Fr₆H₂BrCl₃ (space group Cm) (+3% biaxial strain in the (100) plane, other dimensions held) was studied in DFT-r2SCAN, where its min. optical phonon freq. at Γ (imag. as negative) equals 20.79 cm-1, its mean electronic dielectric constant ε∞ equals 2.541 and its zero-frequency electronic refractive index (directional average) equals 1.594. Within DFT-PBEsol, AlTaZrC (space group P6₃mc) is found to have a min. optical phonon freq. at Γ (imag. as negative) of 64.45 cm-1, a phonon resistivity ρph perpendicular to c at T = 300 K of 16.12 μΩ cm, a ρph(300 K) along c of 18.20 μΩ cm, an electron-phonon mass enhancement parameter λ of 0.219 and an electronic mean free path at T = 300 K of 12.12 nm. CuLaAs₂ (space group R3̄m) was studied in PET-MAD-S 1.6 (machine-learned potential), where its min. optical phonon freq. at Γ (imag. as negative) equals 67.97 cm-1. PtSrAs₂ (space group P2/m) was studied in HISS, where its min. optical phonon freq. at Γ (imag. as negative) equals 82.91 cm-1. CuBSSe (space group I212121) was studied in PET-MAD-S 1.6 (machine-learned potential), where its min. optical phonon freq. at Γ (imag. as negative) equals 73.78 cm-1, its lattice thermal conductivity (κxx + κyy + κzz)/3 at 300 K equals 6.434 W/(m·K) and its average κL at 300 K (isotopically pure) equals 6.577 W/(m·K). Within DFT-r2SCAN, Na₆SrF₈ (space group R3̄) (on the lattice of SrAg6F8) is found to have a min. optical phonon freq. at Γ (imag. as negative) of 68.98 cm-1, a mean electronic dielectric constant ε∞ of 1.819, a zero-frequency electronic refractive index (directional average) of 1.349 and a birefringence Δn (ne − no) of 0.010. CsKBi2O4 (space group C2) was studied in DFT-PBEsol, where its min. optical phonon freq. at Γ (imag. as negative) equals 38.45 cm-1, its mean electronic dielectric constant ε∞ equals 4.043 and its zero-frequency electronic refractive index (directional average) equals 2.011. Within rVV10, PtHf₂Se₃Te₃ (space group Cm) (-2% uniaxial strain along [010]) is found to have a min. optical phonon freq. at Γ (imag. as negative) of 40.14 cm-1. Within HISS, Ti₄Ag (space group I4/mmm) (+4.5% shear strain between [100] and [001]) is found to have a min. optical phonon freq. at Γ (imag. as negative) of 95.39 cm-1. VGaRu2 (space group P4/mmm) was studied in DFT-PBEsol, where its min. optical phonon freq. at Γ (imag. as negative) equals 126.2 cm-1. Within DFT-r2SCAN, SrH2CaO2BrCl (space group Cm) (on the lattice of SrH2PbO2BrCl) is found to have a min. optical phonon freq. at Γ (imag. as negative) of 51.97 cm-1, a mean electronic dielectric constant ε∞ of 2.816 and a zero-frequency electronic refractive index (directional average) of 1.678. Within DFT-HSE06, chalcopyrite cadmium silicon arsenide (+2% biaxial strain in the (100) plane, other dimensions held) is found to have a min. optical phonon freq. at Γ (imag. as negative) of 55.18 cm-1. Within DFT-PBEsol, D022 niobium trialuminide (-1.6% biaxial strain in the (110) plane) is found to have a min. optical phonon freq. at Γ (imag. as negative) of 182.6 cm-1. SnGeO₄ (space group Pmmm) (+3% uniaxial strain along [100]) was studied in DFT-r2SCAN, where its min. optical phonon freq. at Γ (imag. as negative) equals 96.97 cm-1. Cu₄Ca₂SeO₃ (space group Cm) was studied in DFT-r2SCAN, where its min. optical phonon freq. at Γ (imag. as negative) equals 51.92 cm-1. Within HISS, φ-In₂Ag (space group I4/mcm) (-3% biaxial strain in the (110) plane) is found to have a min. optical phonon freq. at Γ (imag. as negative) of 50.15 cm-1.